Computed values

Within scalar-relativistic PBE0, a two-atom system of uncharged Mn and La in free space (lowest electronic state found, relative to the separate atoms) (remark: not checked against measurements) is found to have an interaction energy (1.3 Å apart) of 30.46 eV, an interaction energy (1.4 Å apart) of 18.05 eV, an interaction energy (1.5 Å apart) of 10.40 eV, an interaction energy (1.6 Å apart) of 5.592 eV, an interaction energy (1.8 Å apart) of 1.166 eV and an interaction energy (2 Å apart) of -0.274 eV.

Within LAK on r²SCAN geometries, a Ga atom (neighbours O at 1.88, 1.91, 1.95, 1.99 and 2.17 Å; nearest metal Zn at 3.07 Å; 4.42 Å from the defect) at an O vacancy (charge +1; the missing O was bonded to 3 In and 1 Ga; nearest metals In at 2.1 Å, In at 2.2 Å, In at 2.3 Å, Ga at 2.3 Å and Ga at 3.3 Å) in am-InGaZnO4 (remark: a learned potential made the glass; it may ionize in a larger cell; this form is never the stable one in HSE06) is found to have a net s spin on the atom (in its PAW sphere) of 0.005 electrons, a net p spin on the atom (in its PAW sphere) of 0.004 electrons and a net d spin on the atom (in its PAW sphere) of 0.001 electrons.

polar orthorhombic (Pca21) ZrO2 with Nd on 6.25% of the cation sites and compensating vacancies on 1.56% of the O sites ((001) film at +2% biaxial strain, one quasi-random Zr30Nd2O63 cell, single domain, axis 1 the long one and 3 along the polarization as counted from fluorite) was studied in PBEsol (remark: not checked against measurements), where its piezoelectric constant d33,f of a clamped film (along its normal) equals -6.89 pm/V.

the aqueous oxidation of the Si-C bond of Si(OH)3-CH3 (a cluster model of a low-k organosilicate) by peracetic acid (3 further explicit waters, etchant at 1 mol/L, multistep oxidation) was studied in B3LYP-D4/C-PCM (remark: this method missed its lab check), where its Gibbs energy rise at 25 °C (between the two points that set ωB97M-V's barrier) equals 133.9 kJ/mol.

A magnesium interstitial in cubic CaF2 was studied in DD-RSH-CAM (remark: a lower state may be missing; the carriers may be the host's own; a further charge may be stable; this method missed its lab check), where its highest stable charge equals 2 e.

Within r²SCAN on HSE06 geometries, a vacancy of O in wurtzite ZnO [P63mc] (charge +1, spin 1/2, about C3v symmetry, nucleus: Zn with 3 O at 1.92 Å, 3.41 Å from the atom with the most spin) (remark: this charge is never the stable one) is found to have a quadrupole coupling eQVzz/h of ⁶⁷Zn of 49.3 MHz and a net spin on the atom (in its Voronoi cell) of 0.121 electrons.

the Si-terminated (210) surface of TiSi (indexed with b < c < a) with a layer of adsorbed H atoms (0.97 nm² cell) was studied in rev-vdW-DF2, where its work function (1.0 per nm²) equals 4.51 eV, its mean Bader charge per adsorbate (1.0 per nm²) equals -0.61 e, its work function (4.1 per nm²) equals 4.35 eV, its mean Bader charge per adsorbate (4.1 per nm²) equals -0.59 e, its work function (6.2 per nm²) equals 4.50 eV and its mean Bader charge per adsorbate (6.2 per nm²) equals -0.58 e.

Within r²SCAN on r²SCAN+rVV10 geometries, the reaction Si-N + H2O → Si-OH + H-N of one molecule with one Si-N bond in a-SiN:H ([H] = 20 at.%, cell composition Si44N62H26) (lowest found in a search over such bonds) (remark: the same calculation in r2SCAN+rVV10 missed its lab check on reaction energies; the glass is a bond-switching model; includes a lasting rearrangement of the glass) is found to have a reaction energy (from the free gas and the empty glass, negative if favourable) of -1.36 eV.

The reaction H* + H* → H2(g) (recombinative desorption) with one atom from each of two neighbouring top atoms that aren't dimerised (GeH-H and GeH-H) on H-covered Si(001)-2×1, with its top two layers of Ge (2.36 nm² cell) was studied in HSE06-D3(BJ)//r²SCAN+rVV10 with a ωB97M-V cluster correction (remark: r2SCAN+rVV10 missed its lab check on barriers; a lower path may exist), where its activation barrier equals 2.19 eV and its reverse barrier (from the adsorbed products) equals 2.21 eV.

Pca21-phase ZrO2 doped with 6.25% Gd and 3.12% Ti (cation-site basis) and containing 1.56% compensating O vacancies (O-site basis) (stress-free, one quasi-random Zr29Gd2TiO63 cell, single domain, axis 1 the long one and 3 along the polarization as counted from fluorite) was studied in LDA (remark: not checked against measurements), where its elastic constant C44 equals 76 GPa, its elastic constant C55 equals 77 GPa and its elastic constant C66 equals 112 GPa.

One impact of a neutral 4 eV Xe atom on clean (111)-oriented platinum surface (incident at 45° from the normal, on a line that passes 1.61 Å from Pt at the top and 1.20 Å from Pt at the top, slab at 0 K, at the moment of the greatest force on the projectile) was studied in PBEsol on r²SCAN geometries (remark: not checked against measurements; one trajectory, not a mean), where its potential energy (relative to the slab at rest and the projectile far away) equals 0.80 eV.

the elementary step ScI3* → ScI2* + I* at the Al/Sc-terminated (111) surface of Al3Sc was studied in harmonic transition-state theory on optB88-vdW//rev-vdW-DF2 (remark: the same calculation in rev-vdW-DF2 missed its lab check on barriers), where its log10 of the forward rate constant in s⁻¹ (200 °C) equals 4.8, its log10 of the forward rate constant in s⁻¹ (300 °C) equals 6.2, its log10 of the forward rate constant in s⁻¹ (400 °C) equals 7.1, its log10 of the backward rate constant in s⁻¹ (300 °C, per site at unit coverages) equals 12.0 and its log10 of the reaction probability per collision from the gas (300 °C) equals 0.0.

the AlCl3 adsorption complex on clean Pd(111) (coverage 0.95 per nm², intact) was studied in rev-vdW-DF2 (remark: the same calculation in r2SCAN+rVV10 missed its lab check; counts from the monomer, though the vapour can be largely dimers), where its adsorption energy (negative if bound) equals -1.96 eV.

gaseous WH(OH)(CO)5 was studied in ωB97X-D3(BJ), where its dipole moment equals 0.73 D.

Within PBEsol on HSE06 geometries, hafnium-site copper in m-HfO2 (charge -2, spin 1/2, about C1 symmetry, nucleus: O with 4 Hf at 2.12 to 2.25 Å, 4.4 Å from the atom with the most spin) is found to have an isotropic ¹⁷O hyperfine coupling a of -3.26 MHz, an axial ¹⁷O hyperfine coupling b (A∥ = a + 2b) of -1.71 MHz, a quadrupole coupling eQVzz/h of ¹⁷O of -0.76 MHz and a net spin on the atom (in its Voronoi cell) of 0.011 electrons.

Within rev-vdW-DF2, solid Hf(C7H7)(C5H5) (C7H7 has SMILES C1=CC=C[CH-]C=C1) (molecular crystal, space group Pnma, 4 formula units per primitive cell, hypothetical packing copied from the Zr analogue) is found to have a mean Hf-C bond length of 2.374 Å, a shortest intermolecular C-H contact of 2.54 Å, a shortest intermolecular H-H contact of 2.34 Å and a shortest intermolecular C-C contact of 3.57 Å.

the gas-phase EI fragmentation RuF2Cl + e⁻ → [RuFCl]⁺ + F + 2e⁻ was studied in B2GP-PLYP-D3(BJ)//ωB97X-D3(BJ) (remark: not checked against measurements), where its thermochemical threshold energy at 0 K equals 13.39 eV.

HfRe2 [P63/mmc] (r2SCAN structure) was studied in r2SCAN, where its product ρλ of resistivity and mean free path (constant mean free path, along a) equals 13.0 ×10⁻¹⁶ Ω m², its product ρλ of resistivity and mean free path (constant mean free path, along c) equals 10.5 ×10⁻¹⁶ Ω m² and its product ρλ of resistivity and mean free path (constant mean free path, from the conductivity's mean over directions) equals 12.1 ×10⁻¹⁶ Ω m².

Within r²SCAN+rVV10, the reaction N-H* + MoO2Br2 → N-MoOBr2(OH)* on amorphous Si3N4 with 4.3×10¹⁴ cm⁻² NH2 and 4.3×10¹⁴ cm⁻² NH (1.16 nm² cell) (remark: one patch of a glass that a learned potential made; the slab has a lower form) is found to have a Bader charge of the reacting H atom at the transition state of 0.49 e and a Bader charge of the reacting Mo atom at the transition state of 2.43 e.

One impact of a neutral 25 eV H atom on clean (100) surface of silicon with buckled dimers in a p(2×2) arrangement (incident along the normal, aimed at a point 0.1 Å from the highest Si atom, on a line that passes 0.10 Å from Si at the top and 1.82 Å from Si 1.4 Å below the top, slab at 0 K, at the moment of the greatest force on the projectile) was studied in PBEsol on r²SCAN geometries (remark: not checked against measurements; the pseudopotentials make the closest collision's repulsion too low; one trajectory, not a mean), where its potential energy (relative to the slab at rest and the projectile far away) equals 23.79 eV.

Within DD-PBE0, interstitial O in amorphous In-Ga-Zn oxide (In:Ga:Zn = 2:3:1) (at a site where it rests at charge 0 as a peroxide ion, with O bonded to In at 2.13 Å, In at 2.19 Å, and O bonded to Ga at 2.00 Å, Zn at 2.01 Å) (remark: a learned potential made the glass; not checked against measurements, and a related check on crystals missed; one site in one model) is found to have a transition level below conduction band (0/-2) of 1.26 eV and a transition level above valence band (0/-2) of 2.43 eV.

Ir_W substitutional defect in amorphous WSi2 (mean over sites) was studied in r2SCAN (remark: not checked against measurements; a learned potential made the glass), where its substitution energy (against bulk Ir and bulk W) equals -0.77 eV.

Within HSE06, a titanium interstitial in 4H-SiC (4H polytype, charge +3, spin 1/2, about Cs symmetry, nucleus: Ti with 6 C at 1.96 to 2.42 Å and 6 Si at 2.23 to 2.54 Å, part of the defect and with the most spin) (remark: transition-metal guests' couplings missed their lab check; much of the isotropic part may be the PAW potential's error; the orbital term is left out, and may be large) is found to have a principal ⁴⁷Ti hyperfine value (smallest in size) of 9.61 MHz, a principal ⁴⁷Ti hyperfine value (middle in size) of 20.1 MHz, a principal ⁴⁷Ti hyperfine value (largest in size) of 45.3 MHz and a core-polarization part of the isotropic ⁴⁷Ti hyperfine coupling of 39.4 MHz.

the gas-phase reaction ZnEt2 → ZnHEt + C2H4 was studied in transition-state theory on r²SCAN-D4//PBE0-D3(BJ) (remark: not checked against measurements), where its log10 of the high-pressure rate constant in s⁻¹ (200 °C) equals -6.6, its log10 of the high-pressure rate constant in s⁻¹ (300 °C) equals -3.2 and its log10 of the high-pressure rate constant in s⁻¹ (400 °C) equals -0.8.